Computed values

| Formula | Space group | Theory | Result |
|---|---|---|---|
| YLuPdZnO6 | R3 | HSE06 | highest zone-centre vibration of the computed cell 664.7 cm⁻¹; energy of mixing from Y2PdZnO6 and Lu2PdZnO6 in the R-3 structure 0.575 meV/atom |
| ordered Mg0.5Cd0.5B2C2 | No. 10 | PET-OMat-S (machine-learned potential) | highest zone-centre vibration of the computed cell 1130 cm⁻¹ |
| SrPbO2 | No. 99 | rVV10 | highest zone-centre vibration of the computed cell 405.8 cm⁻¹ |
| GaS2 | No. 1 | PBEsol | highest zone-centre vibration of the computed cell 458.1 cm⁻¹ |